Simulation summary

According to DFT (PBEsol), the (010) surface of CaAuBiSe3 (P21/m) (8.1 Å film) has a VBM depth below vacuum of 5.02 eV.
At the DFT (r2SCAN) level, the (0 0 1) facet of GaBiO$_3$ (Pnma, orthorhombic) (thickness t = 10.8 Å) (remark: doubtful: the cells may differ in a second way, such as a distortion that only some of them made, so their differences needn't come from the stated change) shows a VBM depth below vacuum of 5.00 eV.
According to MS-B86bl, the (11$\bar{2}$0) facet of GaCdAsS (R3m, rhombohedral) (thickness t = 4.0 Å) has a VBM depth below vacuum of 5.65 eV.
According to HSE06@PBE, a nanosheet of Sn$_3$S$_4$Se$_2$ (C2/m, monoclinic) (thickness 1 layer) has a VBM depth below vacuum of 6.67 eV.
At the r2SCAN+rVV10 level, a nanosheet of NiSn$_2$F$_6$ shows a VBM depth below vacuum of 7.04 eV.
According to DFT (PBEsol), the (100) surface of CsRb4F5 (C2/m) (5.8 Å film) has a VBM depth below vacuum of 4.92 eV.
At the hybrid DFT (HSE06) level, the (0 1 0) facet of SnO (P2$_1$2$_1$2$_1$, orthorhombic) (thickness t = 13.6 Å) shows a VBM depth below vacuum of 5.11 eV. Measurements on SnO (P4/nmm) find an ionisation energy of 4.65 eV (film, p-type, measured in air, photoelectron spectroscopy in air).
According to PBEsol+U, the (010) surface of ZrTiO4 (P2/c) (10.2 Å film) has a VBM depth below vacuum of 7.81 eV.